DFT results

When tetragonal LaBiAl$_{2}$O$_{6}$ [P4$_{2}$/mcm] is calculated with r2SCAN, the hole conductivity effective mass (directional harmonic mean) is 1.061 m_0. We ran LDA on tetragonal MgGaAlSe$_{4}$ [I-4] (external pressure of 1 GPa) and found that its hole conductivity effective mass (directional harmonic mean) is 0.384 m_0.